Relaxed structures from a DFT study of the gas-phase ligand exchange Ru(CH2CHCH2)2(cod) + AlCl3 → Ru(CH2CHCH2)(cod)Cl + Al(CH2CHCH2)Cl2; cod: 1,5-cyclooctadiene

They can include metastable forms and fragments. Learned potentials proposed many of the starting structures.

A free molecule (11 C, 1 Cl, 17 H and 1 Ru atoms, singlet), relaxed in ωB97X-D3(BJ):
30
pbc="F F F"
Ru -0.653 -0.296 0.812
C -0.502 -1.686 2.592
H -1.355 -1.331 3.173
H -0.442 -2.765 2.416
C 0.648 -0.926 2.425
H 1.57 -1.429 2.119
C 0.55 0.508 2.313
H 1.463 1.056 2.061
H -0.132 1.042 2.984
C -1.445 0.721 -0.955
H -2.512 0.719 -0.71
C -0.674 1.647 -0.261
H -1.2 2.318 0.424
C 0.726 2.052 -0.657
H 0.682 2.81 -1.46
H 1.196 2.55 0.205
C 1.576 0.846 -1.084
H 2.64 1.08 -0.926
H 1.478 0.653 -2.161
C 1.237 -0.409 -0.287
H 2.042 -0.708 0.387
C 0.359 -1.439 -0.667
H 0.566 -2.441 -0.27
C -0.504 -1.418 -1.916
H -1.344 -2.117 -1.761
H 0.063 -1.816 -2.778
C -1.064 -0.018 -2.228
H -1.966 -0.122 -2.85
H -0.355 0.57 -2.824
Cl -2.646 0.351 1.883

The reactants' complex (1 Al, 14 C, 3 Cl, 22 H and 1 Ru atoms, singlet), relaxed in ωB97X-D3(BJ):
41
pbc="F F F"
Ru -0.34 -0.049 -0.434
C -1.515 -1.87 -0.949
H -0.848 -2.591 -1.423
H -2.175 -2.293 -0.185
C -1.989 -0.746 -1.665
H -2.944 -0.305 -1.36
C -1.136 0.021 -2.489
H -1.526 0.963 -2.888
H -0.399 -0.461 -3.135
C -0.044 2.182 -0.234
H 0.266 2.753 -1.113
H 0.531 2.362 0.672
C -1.39 1.797 -0.172
H -2.07 2.064 -0.983
C -1.907 0.903 0.836
H -1.424 0.736 1.804
H -2.912 0.489 0.718
C 0.91 -0.02 1.383
H 0.471 0.686 2.094
C 0.29 -1.274 1.279
H -0.589 -1.451 1.907
C 1.01 -2.529 0.835
H 1.648 -2.899 1.659
H 0.258 -3.313 0.659
C 1.837 -2.311 -0.44
H 2.878 -2.054 -0.193
H 1.895 -3.254 -1.005
C 1.254 -1.234 -1.35
H 0.894 -1.612 -2.309
C 1.651 0.113 -1.321
H 1.563 0.68 -2.254
C 2.671 0.656 -0.342
H 3.681 0.334 -0.656
H 2.669 1.754 -0.413
C 2.389 0.23 1.108
H 2.965 -0.67 1.371
H 2.743 1.015 1.793
Al -2.678 2.553 2.065
Cl -3.728 3.84 0.766
Cl -3.909 1.449 3.378
Cl -0.951 3.353 2.986

An intermediate (1 Al, 14 C, 3 Cl, 22 H and 1 Ru atoms, singlet), relaxed in ωB97X-D3(BJ):
41
pbc="F F F"
Ru -0.299 -0.12 0.175
C -1.134 -1.974 0.953
H -0.643 -2.857 0.542
H -1.28 -2.012 2.037
C -2.153 -1.307 0.21
H -2.96 -0.813 0.758
C -1.986 -0.966 -1.133
H -2.744 -0.326 -1.584
H -1.444 -1.602 -1.835
C -0.107 2.179 -0.484
H 0.851 2.251 -0.99
H -0.212 2.758 0.438
C -1.232 1.794 -1.172
H -1.082 1.395 -2.182
C -2.621 2.184 -0.774
H -3.373 1.649 -1.373
H -2.732 3.253 -1.035
C 0.884 -1.623 -0.874
H 0.201 -2.342 -1.329
C 1.032 -0.391 -1.52
H 0.453 -0.23 -2.436
C 2.322 0.403 -1.419
H 3.119 -0.163 -1.934
H 2.218 1.334 -1.994
C 2.733 0.712 0.035
H 3.542 0.035 0.355
H 3.162 1.724 0.085
C 1.591 0.62 1.043
H 1.367 1.539 1.59
C 1.227 -0.572 1.682
H 0.743 -0.474 2.658
C 1.897 -1.907 1.445
H 2.897 -1.903 1.916
H 1.318 -2.679 1.972
C 1.994 -2.257 -0.044
H 2.968 -1.948 -0.454
H 1.954 -3.35 -0.172
Al -3.1 2.099 1.139
Cl -3.094 3.984 2.12
Cl -4.862 0.949 1.494
Cl -1.417 0.955 2.091
